First-principles data

| formula | case | functional | remark | Pd 3d5/2 core-level binding energy relative to E_F (calibrated against one experimental peak) [eV] | palladium 3d5/2 core-electron binding energy shift (ΔCEBE) from the same level in the substrate [eV] |
|---|---|---|---|---|---|
| Pd(111) (clean surface) | surface Pd atom (bonded to 9 Pd, and to N and Ti of the adsorbate; 0.2 Å above the adsorbate-free surface's top heavy atom; one of 2 alike) beside the adsorbed product of the step Ti(NMe2)4 → Ti(NMe2)3* + NMe2*, areal coverage of 0.95 per square nanometer | PBEsol ΔSCF on r2SCAN+rVV10 geometries | its lab check passed, but had no case like this; the product may have lower forms | 335.42 | 0.33 |